{"formula": "monoclinic Co₄Ge", "sg": "C2/c", "case": "spin-paired calculation", "xc": "HISS", "calculated Eg [eV]": 0.0}
{"formula": "Mg2LaNi", "sg": "Cmcm", "xc": "HSE06", "calculated Eg [eV]": 0.0}
{"formula": "monoclinic H₈Mn₃P₂O₁₂", "sg": "P2₁/c", "xc": "TPSSh", "remark": "not the ground state", "calculated Eg [eV]": 3.9}
{"formula": "tetragonal TaPd₆Zn", "sg": "P4/mmm", "case": "at 6 gigapascals", "xc": "HSE06", "calculated Eg [eV]": 0.0}
{"formula": "InGaB4As6", "sg": "Cm", "case": "-1% uniaxial strain along [001]", "xc": "HSE06", "calculated Eg [eV]": 0.8}
{"formula": "BaIrPb", "sg": "P4/nmm", "xc": "BLYP", "calculated Eg [eV]": 0.0}
{"formula": "rhombohedral Ti₅C₄O", "sg": "R3̄m", "xc": "HISS", "calculated Eg [eV]": 0.0}
{"formula": "A15 Nb₃Si", "case": "uniaxial strain ∥ [001]: +1.6%", "xc": "AM05", "calculated Eg [eV]": 0.0, "experiment": "unstrained Nb3Si (A15, Pm-3n): band gap = 0 eV (a metal, no gap)"}
{"formula": "FeV2TeS5", "sg": "Cm", "case": "on the lattice of FeNb2TeS5", "xc": "LDA", "calculated Eg [eV]": 0.0}
{"formula": "tetragonal In₃BiTe₂", "sg": "I4/mmm", "xc": "HSE06", "calculated Eg [eV]": 0.0}
{"formula": "tetragonal TiNbPd₈", "sg": "P4/m", "case": "at 2 gigapascals", "xc": "HSE06", "calculated Eg [eV]": 0.0}
{"formula": "cubic MgZnC", "sg": "P4̄3m", "xc": "vdW-DF3-opt1", "calculated Eg [eV]": 1.0}
{"formula": "trigonal PdNi₆Co₃Sn₂", "sg": "P3̄m1", "case": "using the PdNi₆Au₃Sn₂ cell parameters", "xc": "PBEsol", "calculated Eg [eV]": 0.0}
{"formula": "hexagonal TiSe", "sg": "P6₃/mmc", "case": "using the TiPo cell parameters", "xc": "HSE06", "calculated Eg [eV]": 0.0}
{"formula": "hexagonal Cu₂SnSb", "sg": "P6̄m2", "case": "using the Ni₂SnSb cell parameters", "xc": "HSE06", "calculated Eg [eV]": 0.0}
{"formula": "triclinic ordered AgCd₀.₅Zn₁.₅GaS₄", "sg": "P1", "case": "at 6 gigapascals", "xc": "LDA", "calculated Eg [eV]": 1.7}